Calculated properties

At the PBEsol level, Be₄PdZn intermetallic [F4̄3m, No. 216] shows a volume of 9 Å³ per atom.